Calculated properties

crystal	system	method	remark	excess specific resistance relative to the clean boundary [fΩ m²]	Sharvin-corrected specific resistance [fΩ m²]	1 − T̄ (T̄ = mean electron transmission probability) [%]	area-normalised Landauer conductance, G/A [×10¹⁵ S/m²]
ruthenium-containing Σ = 3 (112)[11̄0] symmetrical tilt boundary in face-centred cubic Ir	substitutional at Ir site, 1.38 solute atoms/nm²	PBEsol + Landauer transport	the same calculation in r2SCAN missed its lab check on pure metals' clean boundaries; the solute hardly binds there; the solute's site lies off the boundary plane; may not be converged	0.014	0.576	53.7	0.9320